Calculations on N on O's site in bixbyite In2O3 in Ia-3 (charge +3, spin 1, about C1 symmetry, nucleus: In with 5 O at 2.09 to 2.19 Å, 3.43 Å from the atom with the most spin) with hybrid DFT (HSE06) (remark: the isotropic part lacks core polarization) yield a smallest-magnitude principal component of the indium-115 hyperfine interaction of -2.80 MHz, an A(¹¹⁵In) principal value (second largest in magnitude) of -8.71 MHz and a largest-magnitude principal value of the ¹¹⁵In hyperfine tensor of -9.61 MHz.

With hybrid DFT (HSE06), we obtain for a phosphorus-on-oxygen substitution in monoclinic indium gallium zinc oxide in P2/m (Ga and Zn ordered in rows, charge 0, spin 1/2, on the O site with 2 Ga and 2 Zn at a mean 2.03 Å, about Cs symmetry, nucleus: In with 6 O at 2.13 to 2.24 Å, 3.44 Å from the atom with the most spin) (remark: this charge is never the stable one; the isotropic part lacks core polarization) a smallest-magnitude principal component of the indium-115 hyperfine interaction of -34.4 MHz, an A(¹¹⁵In) principal value (second largest in magnitude) of -34.5 MHz and a largest-magnitude principal value of the ¹¹⁵In hyperfine tensor of -34.7 MHz.

With hybrid DFT (HSE06), we obtain for In on Si's site next to interstitial Si in diamond cubic Si in Fd-3m (charge 0, spin 1/2, about Cs symmetry, nucleus: In with 5 Si at 2.44 to 2.79 Å, part of the defect, 2.52 Å from the atom with the most spin) (remark: probably depends on the cell's size; the isotropic part lacks core polarization) a smallest-magnitude principal component of the indium-115 hyperfine interaction of 13.4 MHz, an A(¹¹⁵In) principal value (second largest in magnitude) of 15.1 MHz and a largest-magnitude principal value of the ¹¹⁵In hyperfine tensor of 66.4 MHz.

Calculations on interstitial In in zinc-blende InP in F-43m (charge +2, spin 1/2, about Td symmetry, nucleus: In with 4 P at 2.54 to 2.64 Å, 5.26 Å from the atom with the most spin, mean of 4 alike) with hybrid DFT (HSE06) (remark: the isotropic part lacks core polarization) yield a smallest-magnitude principal component of the indium-115 hyperfine interaction of 345 MHz, an A(¹¹⁵In) principal value (second largest in magnitude) of 345 MHz and a largest-magnitude principal value of the ¹¹⁵In hyperfine tensor of 431 MHz.

With hybrid DFT (HSE06), we obtain for In on Zn's site next to a vacancy of Zn in wurtzite ZnO in P63mc (charge 0, spin 1/2, about C1 symmetry, nucleus: In with 4 O at 1.98 to 2.16 Å, part of the defect, 4.56 Å from the atom with the most spin) (remark: the isotropic part lacks core polarization) a smallest-magnitude principal component of the indium-115 hyperfine interaction of -3.21 MHz, an A(¹¹⁵In) principal value (second largest in magnitude) of -3.53 MHz and a largest-magnitude principal value of the ¹¹⁵In hyperfine tensor of -3.72 MHz.